Simulation summary

Within AM05, β-HgS is found to have a bulk modulus of 58 GPa. In experiments on HgS (cinnabar, P3121), the bulk modulus is 19.4 GPa (diamond-anvil powder XRD).

Se-site As in PdSe2 (Pa-3) (1 in 16) was studied in PET-OMAD-S (machine-learned potential), where its substitution energy equals -0.18 eV.

The (0001) facet of Mg2Pt3O8 (R-3m) (14.5 Å film) was studied in PBEsol, where its surface energy equals 0.70 J/m2.

Within PBE, the (100) facet of Y2Sc3N5 (C2/m) (19.1 Å film) is found to have an ionization energy of 3.06 eV.

Within r2SCAN+rVV10, a sheet of alpha-ZrNI (Pmmn) (2 layers) is found to have an ionization energy of 6.15 eV.

Within HSE03, SnGeSiN4 (P21/m) is found to have a calculated band gap of 2.99 eV.

Within PBE, ordered HfTi2Si0.5Ge0.5O8 (I222) (remark: doubtful) is found to have a hole mass (harmonic mean over directions) of 2.027 m_e.

Al-site Ga (site 3 of 4) in TiTaAl4 (Amm2) (1 in 24) was studied in r2SCAN, where its density of states within about 0.4 eV of the Fermi level equals 0.402 states/eV per atom.

Within r2SCAN+rVV10, the (10-10) facet of ordered W0.5Mo0.5Si (P-3m1) (8.1 Å film) (remark: doubtful: it includes the strain energy of another functional's geometry) is found to have a surface energy of 2.49 J/m2.

Within r2SCAN+rVV10, a sheet of 3R-WS2 (1 layer) is found to have an electron affinity of 3.82 eV.

GaAl2P2As (Imm2) was studied in PBE, where its volume equals 21.7 Å³/atom.

Within r2SCAN, Hg-site Bi (site 1 of 4) in ordered HgSe0.75Te0.25 (P3m1) (1 in 16) is found to have a lattice constant a of 4.462 Å, a lattice constant c of 14.71 Å, a mean distance from the doped site to its 4 nearest neighbours of 2.975 Å and a change in volume per atom of 2.147 %.